Calculations on a freestanding ZrO$_2$ membrane with (100) faces and 6 cation layers, derived from the monoclinic P21/c polymorph (after adsorption of 1 HCl per 28 Å² on each of the two surfaces) with HSE06 on r2SCAN+rVV10 geometries (remark: not checked against measurements) yield a surface energy (mean of both faces, relative to the crystal and free HCl at 0 K) of 0.60 J/m^2, an energy above the monoclinic bulk (space group P21/c), with HCl referenced to the free molecule at 0 K of 172.5 meV per cation and a [E(slab + n HCl) − E(bare slab) − n E(HCl)]/n of -1.773 eV.
Calculations on the (001) surface of ZrAl3 (space group I4/mmm) (outer planes as cut: Al/Zr/Al2/Zr at depths of 0.0/0.1/2.2/4.2 Å, axes: 4.0 × 4.0 × 17.3 Å) with rev-vdW-DF2 (remark: not checked against measurements) yield a surface energy (at mid-range chemical potentials) of 1.88 J/m^2, a surface energy (Al-poor limit) of 1.70 J/m^2 and a surface energy (Al-rich limit) of 2.06 J/m^2.
Calculations on a free-standing (111) film of 5 cation layers cut from monoclinic (P21/c) HfO2 (with 2 × (O replaced by NH) on each face per 49 Å² cell) with one-shot HSE06 on r2SCAN+rVV10 orbitals and geometries (remark: not checked against measurements) yield a surface energy (mean of both faces, relative to the crystal and free NH3 and H2O at 0 K) of 1.94 J/m^2, an excess energy over the bulk monoclinic (P21/c) polymorph and free NH$_3$ and H$_2$O molecules at 0 K of 588.6 meV per cation and a substitution energy relative to the clean slab, per O replaced by NH, with NH$_3$ as reactant and H$_2$O as by-product (negative if exothermic) of 0.895 eV.
Calculations on a free-standing (210) slab of antipolar orthorhombic (Pbca) Hf$_{0.5}$Zr$_{0.5}$O$_2$ with 12 cation layers (orientation given in the axes of a 10.0 × 5.2 × 5.1 Å cell, Hf planes alternating with Zr planes, both faces clean) with PBEsol on r2SCAN+rVV10 geometries (remark: not checked against measurements) yield a surface energy (mean of both faces) of 1.58 J/m^2, a ΔE vs. bulk monoclinic (P21/c) of 343.5 meV per cation, a parent bulk phase energy with the monoclinic (P21/c) bulk set to zero of 41.1 meV per cation and an unsigned vacuum potential jump ΔV$_{vac}$ between opposite faces of 0.17 eV.
With PBEsol, we obtain for the (110) face of CoSi$_2$ (fluorite-type, no reconstruction, stepped surface with (111) terraces ending in a full Si-Co-Si layer, edge termination ranked second in stability by PBEsol at the midpoint of the chemical potential range, minimum coordination number 3 (on Si), 1 extra Si atom per period with respect to the crystal and its terraces) (remark: not checked against measurements) a surface energy (chemical potentials midway between the pure elements' limits) of 2.59 J/m^2.
Calculations on the (775) face of Cu (space group Fm-3m) (unreconstructed (111) vicinal) with LDA on rescaled PBEsol geometries (remark: not checked against measurements) yield a surface energy of 1.90 J/m^2. As measured, Cu (Fm-3m) has a mean surface energy of 1.72 J/m² (polycrystal).
Calculations on a freestanding (101)-oriented rutile TiO$_2$ (P42/mnm) film 6 cation layers thick (bare slab, in-plane cell relaxed, areas from the unrelaxed cell) with HSE06 on r2SCAN+rVV10 geometries (remark: not checked against measurements) yield a surface energy (mean of both faces) of 1.11 J/m^2 and an unsigned vacuum potential jump ΔV$_{vac}$ between opposite faces of 0.00 eV.
With LDA on r2SCAN+rVV10 geometries, we obtain for an unsupported monoclinic θ-Al$_2$O$_3$(001) film (C2/m, 6 cation layers) (indexed on a 11.8 × 2.9 × 5.6 Å cell, 2×1 cell, with 1 × (3 O replaced by 2 N) on each face per 34 Å² cell) (remark: not checked against measurements) a surface energy (mean of both faces, relative to the crystal and free NH3 and H2O at 0 K) of 4.67 J/m^2, an energy relative to the bulk α (corundum, R-3c) phase and free NH3 and H2O at 0 K of 957.5 meV per cation, an energy of the crystal that it was cut from relative to the bulk α (corundum, R-3c) phase of 127.8 meV per cation, a ΔE per 3 O → 2 N substitution (vs. bare film, NH$_3$ in, H$_2$O out, negative if favorable) of 4.324 eV and an unsigned vacuum potential jump ΔV$_{vac}$ between opposite faces of 0.00 eV.
With r2SCAN+rVV10//rev-vdW-DF2, we obtain for the (110) face of Mo$_5$Si$_3$ (space group I4/mcm) (outer planes as cut: Mo2/Mo2Si2/Mo2/Si at depths of 0.0/1.4/2.7/3.6 Å, axes: 9.7 × 9.7 × 4.9 Å) (remark: not checked against measurements) a surface energy (at mid-range chemical potentials) of 3.52 J/m^2.
With r2SCAN on r2SCAN+rVV10 geometries, we obtain for a freestanding (001)-oriented rutile SnO$_2$ (P42/mnm) film 11 cation layers thick (nothing adsorbed on either face) (remark: not checked against measurements) a surface energy (mean of both faces) of 2.15 J/m^2, a ΔE vs. bulk rutile (P42/mnm) of 548.8 meV per cation and an unsigned vacuum potential jump ΔV$_{vac}$ between opposite faces of 0.00 eV.
Calculations on the (331) face of NiSi$_2$ (fluorite-type, no reconstruction, stoichiometric stepped surface with (111) terraces ending in a full Si-Ni-Si layer, edge termination ranked most stable by PBEsol at the midpoint of the chemical potential range, minimum coordination number 6 (on Ni)) with LDA on rescaled PBEsol geometries (remark: not checked against measurements) yield a surface energy of 1.42 J/m^2.
With r2SCAN+rVV10//rev-vdW-DF2, we obtain for the (111) face of Ni$_2$Si (space group Pnma) (outer planes as cut: Si/Ni2/Si/Si at depths of 0.0/0.2/0.4/0.6 Å, axes: 5.0 × 3.7 × 7.0 Å) (remark: not checked against measurements) a surface energy (at mid-range chemical potentials) of 2.60 J/m^2.
Calculations on the (10-15) face of Ru (space group P6$_3$/mmc) (outer planes as cut: Ru/Ru/Ru/Ru at depths of 0.0/0.1/0.8/0.9 Å) with RPBE//rev-vdW-DF2 (remark: not checked against measurements) yield a surface energy of 2.71 J/m^2.
With RPBE//rev-vdW-DF2, we obtain for the (010) face of ZrSi$_2$ (space group Cmcm) (outer planes as cut: Zr/Si2/Zr/Si at depths of 0.0/2.1/4.3/5.0 Å, axes: 3.7 × 14.8 × 3.7 Å) (remark: not checked against measurements) a surface energy (at mid-range chemical potentials) of 3.17 J/m^2.
With optB88-vdW//rev-vdW-DF2, we obtain for the (310) face of CoSi (space group P2$_1$3) (outer planes as cut: Si/Co/Co/Si at depths of 0.0/0.1/0.2/0.3 Å) (remark: not checked against measurements) a surface energy of 2.06 J/m^2.